Calculated properties

Q: What does PET-MAD, harmonic (on a structure that the potential relaxed and DFT didn't) give for BaHg2Tl2 in I4/mmm (element: Ba)?
A: The lowest Γ-point optical phonon frequency from a machine-learned potential (negative if imaginary) is 21 cm^-1, the ω_max(Γ) (MLIP, no LO-TO splitting) is 106 cm^-1, the lowest phonon frequency at cell-doubling wavevectors from a machine-learning potential (negative if imaginary) is 9 cm^-1, the most negative phonon frequency (MLIP, 0 if no imaginary modes) is 0 cm^-1, the maximum phonon frequency (machine-learning potential) is 114 cm^-1 and the ⟨ω_ph⟩ (ML potential) is 55 cm^-1.

Q: What does DFT (r2SCAN) give for rhombohedral AgAlBe2S4 in R3m?
A: The theoretical density is 3.54 g/cm^3 and the cohesive energy per atom is 4.23 eV per atom.

Q: What does a thermal average over PBEsol's bands (fitted to HSE06's) give for tetragonal As2Hg5I4 in I-4 (carriers: electrons)?
A: The conduction-band conductivity mass m*_σ based on HSE06 band energies is 0.155 m0.

Task: estimate the evGW0 result for tetragonal BaGeLi2O4 in I-42m.
Answer: calculated band gap 6.98 eV